First-principles data

RuO₃ [R-3c] / r2SCAN / volume: 10.9 Å³ per atom
Pt₂Mg₂Ba [I4/mmm], wavelength: 633, thickness: 10 / PBE / chroma C*: 2 / share of sunlight that a flat surface absorbs: 43 % / share of daylight that a film 10 nm thick passes: 33 % / width of the hyperbolic range of photon energy: 0.00 eV